Calculated properties

Q: What does r2SCAN ΔSCF on r2SCAN+rVV10 geometries give for a surface N atom (bonded to 3 Si; 3.7 Å below the adsorbate-free surface's top heavy atom) beside intact adsorbed Zr(NMe2)4 on amorphous Si3N4 with 4.3 NH2 and 4.3 NH per nm² (coverage 0.86 per nm²) (remark: its lab check passed, but had no case like this; one small patch, and a learned potential made the glass; the surface is metastable, as it has a lower form; partly dissociated, with a bond stretched by over 18%; a bond of the surface opens)?
A: The core-level N 1s binding energy (from the vacuum level of the adsorbate-free surface, calibrated to one measured line) is 401.23 eV, the core-level N 1s binding-energy shift (relative to the substrate's own line) is 0.21 eV, the initial-state part of the N 1s shift (relative to the substrate's own line) is 0.46 eV and the final-state (screening) part of the N 1s shift (relative to the substrate's own line) is -0.25 eV.

Task: estimate the PBEsol ΔSCF on r2SCAN+rVV10 geometries result for an N atom (in C2H8NSi; bonded to H, C and Si; accepting an H bond from O, donating an H bond to O) of the adsorbed product of the step O-SiH2(NEt2)* → O-SiH2(NHEt)* + CH2=CH2 (earlier: SiH2(NEt2)2 binds at O-H and loses NEt2 as HNEt2) on hydroxylated α-cristobalite SiO2(101) (single silanols, 4.9 OH/nm²) (coverage 0.61 per nm²) (remark: its lab check passed, but had no case like this; the product may have lower forms).
Answer: core-level N 1s binding energy (from the vacuum level of the adsorbate-free surface, calibrated to one measured line) 404.45 eV

Q: What does PBEsol ΔSCF on r2SCAN+rVV10 geometries give for an N atom (bonded to 2 C and Hf, and to Hf of the surface) of intact adsorbed HfCp(NMe2)3 on hydroxylated m-HfO2(-111) slab with 2.3 singly coordinated and 2.3 bridge-bonded OH groups per nm² of surface (coverage 0.76 per nm²) (remark: its lab check passed, but had no case like this)?
A: The core-level N 1s binding energy (from the vacuum level of the adsorbate-free surface, calibrated to one measured line) is 403.66 eV.